Task: estimate the PBEsol result for γ-triphosphorus pentanitride.
Answer: distance from N to its farthest first-shell neighbor 1.747 angstrom

Task: estimate the PBEsol result for ordered SnGe1.5Si0.5N4 [Cm] (biaxially strained by +1.5% in the (001) plane).
Answer: distance from N to its farthest first-shell neighbor 2.143 angstrom and perpendicular strain ε_⊥ along the (001) normal -0.612 %

Task: estimate the PBEsol result for Ge2N2O [Cmc21] (+2% uniaxial strain along [010]).
Answer: distance from N to its farthest first-shell neighbor 1.853 angstrom and mean strain normal to the load axis -0.262 %

Q: What does PBEsol give for YSc2InN4 [Pmmm] (+2% biaxial strain in the (100) plane)?
A: The distance from N to its farthest first-shell neighbor is 2.382 angstrom and the perpendicular strain ε_⊥ along the (100) normal is -0.954 %.

Q: What does rev-vdW-DF2 give for AlBN2 [Pmmn]?
A: The distance from N to its farthest first-shell neighbor is 1.544 angstrom.

Q: What does r2SCAN give for Ti2V2CN [C2/m] (+0.5% biaxial strain in the (001) plane)?
A: The distance from N to its farthest first-shell neighbor is 2.074 angstrom and the perpendicular strain ε_⊥ along the (001) normal is -0.300 %.

Task: estimate the PBEsol result for ordered YSc0.75In0.25N2 [P2/m] (+1% axial strain in the [001] direction).
Answer: distance from N to its farthest first-shell neighbor 2.420 angstrom and mean strain normal to the load axis -0.199 %

Q: What does PBEsol give for HfZrTiN3 [Imm2] (-1.5% uniaxial strain along [100])?
A: The distance from N to its farthest first-shell neighbor is 2.278 angstrom and the mean strain normal to the load axis is 0.403 %.

Q: What does PBE give for ordered Sn1.5Ge0.5SiN4 [Pm] (biaxially strained by +1% in the (100) plane)?
A: The distance from N to its farthest first-shell neighbor is 2.091 angstrom and the perpendicular strain ε_⊥ along the (100) normal is -0.747 %.

Q: What does LDA give for C1 N2 Nb2 Ta1 [C2] (biaxially strained by +2.4% in the (100) plane)?
A: The distance from N to its farthest first-shell neighbor is 2.282 angstrom and the perpendicular strain ε_⊥ along the (100) normal is -1.558 %.

Task: estimate the r2SCAN result for C1 N5 Ti6 [P2/m] (+3% axial strain in the [010] direction).
Answer: distance from N to its farthest first-shell neighbor 2.177 angstrom and mean strain normal to the load axis -0.649 %

Task: estimate the PBEsol result for Mo1 N3 Nb1 Zr1 [P2_1/m] (+1% axial strain in the [001] direction).
Answer: distance from N to its farthest first-shell neighbor 2.249 angstrom and mean strain normal to the load axis -0.246 %

Task: estimate the PBEsol result for Bi1 N4 Nb1 Zn2 [Pm].
Answer: distance from N to its farthest first-shell neighbor 2.366 angstrom

Q: What does PBEsol give for Ta2WCN2 [Amm2]?
A: The distance from N to its farthest first-shell neighbor is 2.218 angstrom.

Task: estimate the PBEsol result for Ga1 In1 N3 Y1 [C2/m] (12 GPa).
Answer: distance from N to its farthest first-shell neighbor 2.440 angstrom and change in cell volume -5.874 %

Task: estimate the PBEsol result for Hf5 N6 Nb1 [C2/m] (-2% axial strain in the [100] direction).
Answer: distance from N to its farthest first-shell neighbor 2.278 angstrom and mean strain normal to the load axis 0.544 %

Q: What does PBEsol give for Hf2 N4 Nb1 Ti1 [Pmmm] (biaxially strained by +2% in the (100) plane)?
A: The distance from N to its farthest first-shell neighbor is 2.265 angstrom and the perpendicular strain ε_⊥ along the (100) normal is -1.395 %.

Q: What does r2SCAN give for AlIn3N4 [Cm] (-2.25% biaxial strain in the (010) plane)?
A: The distance from N to its farthest first-shell neighbor is 2.202 angstrom and the perpendicular strain ε_⊥ along the (010) normal is 2.089 %.

Q: What does PBEsol give for Sc3InN4 [Cmmm] (-1.2% biaxial strain in the (001) plane)?
A: The distance from N to its farthest first-shell neighbor is 2.301 angstrom and the perpendicular strain ε_⊥ along the (001) normal is 0.628 %.

Q: What does PBEsol give for ordered W0.6Mo0.4N [Amm2] (biaxially strained by -0.8% in the (100) plane)?
A: The distance from N to its farthest first-shell neighbor is 2.202 angstrom and the perpendicular strain ε_⊥ along the (100) normal is 0.536 %.

Task: estimate the PBE result for C1 N1 Ti2 [Pmm2].
Answer: distance from N to its farthest first-shell neighbor 2.188 angstrom

Q: What does PBE give for Fe2 Ga1 N3 [Imm2] (biaxially strained by -1.2% in the (100) plane)?
A: The distance from N to its farthest first-shell neighbor is 1.980 angstrom and the perpendicular strain ε_⊥ along the (100) normal is 1.011 %.

Q: What does PBE give for Zn2NBr [Pnma] (-1.2% biaxial strain in the (100) plane)?
A: The distance from N to its farthest first-shell neighbor is 1.951 angstrom and the perpendicular strain ε_⊥ along the (100) normal is 0.959 %.

Q: What does PBEsol give for HfZrTi2N4 [Cm] (+3% uniaxial strain along [010])?
A: The distance from N to its farthest first-shell neighbor is 2.265 angstrom and the mean strain normal to the load axis is -0.753 %.

Task: estimate the PBE result for ordered Sc0.875In0.125N [P2/m] (-1.2% axial strain in the [001] direction).
Answer: distance from N to its farthest first-shell neighbor 2.349 angstrom and mean strain normal to the load axis 0.233 %

Task: estimate the PBEsol result for Ge4 Hf1 N8 Si1 [C2/m] (-1.5% axial strain in the [001] direction).
Answer: distance from N to its farthest first-shell neighbor 2.111 angstrom and mean strain normal to the load axis 0.333 %

Task: estimate the r2SCAN result for B3 N2 P1 [Imm2] (-1.6% axial strain in the [100] direction).
Answer: distance from N to its farthest first-shell neighbor 1.648 angstrom and mean strain normal to the load axis 0.174 %

Q: What does r2SCAN give for YSc3InN5 [Imm2] (at 10 GPa)?
A: The distance from N to its farthest first-shell neighbor is 2.354 angstrom and the change in cell volume is -4.556 %.

Q: What does PBEsol give for ordered In0.625Sc0.375N [Cmm2] (biaxially strained by -0.75% in the (010) plane)?
A: The distance from N to its farthest first-shell neighbor is 2.170 angstrom and the perpendicular strain ε_⊥ along the (010) normal is 0.685 %.

Q: What does r2SCAN give for Sc3Al2N5 [C2/m] (-3% biaxial strain in the (100) plane)?
A: The distance from N to its farthest first-shell neighbor is 2.285 angstrom and the perpendicular strain ε_⊥ along the (100) normal is 1.598 %.

Task: estimate the LDA result for C5 N1 Nb8 [Cmmm] (biaxially strained by -0.5% in the (010) plane).
Answer: distance from N to its farthest first-shell neighbor 2.170 angstrom and perpendicular strain ε_⊥ along the (010) normal 0.295 %

Task: estimate the PBEsol result for Nb2WCrN4 [Amm2] (-2% biaxial strain in the (001) plane).
Answer: distance from N to its farthest first-shell neighbor 2.200 angstrom and perpendicular strain ε_⊥ along the (001) normal 1.161 %